Compound	Symmetry	Case	Method	Remark	Result
Au5CuSn6 (10-10)	P-31m	6.4 Å thin film	r2SCAN+SOC	-	electronic DOS in a window of about ±0.2 eV centered on the Fermi energy 0.530 states/eV per atom
ScHf2ZrN4	P2/m	neutral Hf vacancy (site 1 of 2), 32-atom cell	HSEsol	-	electronic DOS in a window of about ±0.4 eV centered on the Fermi energy 0.195 states/eV per atom
AlPSZn (11-20)	R3m	13.4 Å thin film	hybrid DFT (HSE06)	-	computed min. direct gap 2.826 eV
AgAu4Mn (101)	P4/mmm	12.5 Å thin film	BEEF-vdW	not the ground state; doubtful: it includes the strain energy of another functional's geometry	γ_surf 1.0 J/m^2
CuDySb2	P4/nmm	-	DFT (PBEsol)	-	atomic volume 22 Å^3/atom
GaN5Sc2Y2	R3m	neutral Y vacancy defect (Vac_Y) (site 2 of 2), 30-atom supercell	DFT (PBEsol)	-	largest local magnetic moment (spin contribution) 0.173 Bohr magnetons
NaCaCrH6	F-43m	neutral Cr vacancy, 36-atom cell	vdW-DF	-	M_tot per cell 8 Bohr magnetons; largest local magnetic moment (spin contribution) 2.549 Bohr magnetons
YTaAl	P4/nmm	(100) surface, 6.1 Å film	HSE12	-	computed E_g 0.0 eV